DFT results

- amorphous InGaZnO4 (cooled at 270 K/ps), O atom (bonded to 1 In, 1 Ga and 1 Zn; 3.92 Å from the defect) at an O vacancy (charge 0; the missing O was bonded to 2 In and 2 Zn; nearest metals Zn at 1.5 Å, Zn at 1.9 Å, In at 1.9 Å, In at 2.4 Å and Ga at 3.5 Å): r2SCAN (remark: not checked against measurements; a learned potential made the glass; with the core hole its sign may differ) initial-state O 1s binding-energy shift (relative to its element's mean in the defect-free film) -0.85 eV, initial-state O 1s binding-energy shift (relative to the same atom without the defect) -0.08 eV